First-principles data

1. GaTeF [Pm]: r2SCAN+rVV10 shifted to the HSE06 gap refractive index at 589 nm (at 6° from a) 2.33, refractive index at 589 nm (nearly perpendicular to the ab plane) 2.73, refractive index at 589 nm (along b) 2.92
2. Li2CaGeBr6 [C2/c]: r2SCAN+rVV10 shifted to the HSE06 gap refractive index at 589 nm (at 9° from a) 1.97, refractive index at 589 nm (along b) 1.98, refractive index at 589 nm (nearly perpendicular to the ab plane) 2.02
3. CsMgNpTe3 [Cmcm]: r2SCAN+rVV10 shifted to the HSE06 gap refractive index at 589 nm (along a) 3.33, refractive index at 589 nm (along b) 2.44, refractive index at 589 nm (along c) 2.67
4. Ba2SrMoO6 [C2/m]: r2SCAN shifted to the HSE06 gap refractive index at 589 nm (along b) 2.18, refractive index at 589 nm (at 5° from a) 2.19, refractive index at 589 nm (nearly perpendicular to the ab plane) 2.20
5. Ra3SrPo4 [Cmmm]: r2SCAN shifted to the HSE06 gap + spin-orbit coupling refractive index at 589 nm (along a) 3.06, refractive index at 589 nm (along b) 3.03, refractive index at 589 nm (along c) 3.04
6. TlPb2Cl5 [P21/c]: r2SCAN shifted to the HSE06 gap + spin-orbit coupling refractive index at 589 nm (along c) 2.31, refractive index at 589 nm (along b) 2.31, refractive index at 589 nm (along a) 2.35
7. Cs2KInBi2 [Ibam]: r2SCAN shifted to the HSE06 gap + spin-orbit coupling refractive index at 589 nm (along a) 2.81, refractive index at 589 nm (along b) 2.99, refractive index at 589 nm (along c) 3.13
8. Tl2CrO4 [C2/m]: r2SCAN shifted to the HSE06 gap refractive index at 589 nm (at 11° from c) 2.33, refractive index at 589 nm (at 34° from a) 2.39, refractive index at 589 nm (along b) 2.45
9. CsBaCoF6 [Imma]: r2SCAN+U shifted to the HSE06 gap refractive index at 589 nm (along a) 1.51, refractive index at 589 nm (along b) 1.55, refractive index at 589 nm (along c) 1.56
10. ordered SnSe0.5S1.5 [P-1]: r2SCAN+rVV10 shifted to the HSE06 gap refractive index at 589 nm (nearly perpendicular to the bc plane) 2.79, refractive index at 589 nm (at 23° from b) 2.96, refractive index at 589 nm (at 8° from c) 2.97
11. BiSb7Te12 [C2/m]: r2SCAN+rVV10 shifted to the HSE06 gap refractive index at 589 nm (along b) 5.19, refractive index at 589 nm (along a) 5.20, refractive index at 589 nm (perpendicular to the ab plane) 7.31
12. PbAc2Br8 [C2/m]: r2SCAN+rVV10 shifted to the HSE06 gap refractive index at 589 nm (at 40° from c) 2.00, refractive index at 589 nm (at 39° from a) 2.12, refractive index at 589 nm (along b) 2.13
13. K2Ti(BO3)2 [R-3m]: r2SCAN shifted to the HSE06 gap refractive index at 589 nm (across c) 1.93, refractive index at 589 nm (along c) 1.78
14. Cs3Nd2ErSe6 [C2/m]: r2SCAN+rVV10 shifted to the HSE06 gap refractive index at 589 nm (perpendicular to the ab plane) 2.36, refractive index at 589 nm (along b) 2.48, refractive index at 589 nm (along a) 2.48
15. NH4LiSO4 (lithium ammonium sulfate) [Pna2_1]: r2SCAN shifted to the HSE06 gap refractive index at 589 nm (along a) 1.53, refractive index at 589 nm (along b) 1.52, refractive index at 589 nm (along c) 1.51 [measured: refractive index = 1.437 (at 589 nm, only one index listed)]
16. skutterudite Sn3Ir2Se3 [R-3]: r2SCAN shifted to the HSE06 gap refractive index at 589 nm (across c) 4.38, refractive index at 589 nm (along c) 4.39